According to HSE, the Naᵢ defect in cubic ordered ZnSe₀.₂₅S₀.₇₅ in P4̄3m, #215 (alloy with an ordered atomic arrangement) has a distance between Na and its nearest neighbor Zn in the +1 charge state of 2.62 Å.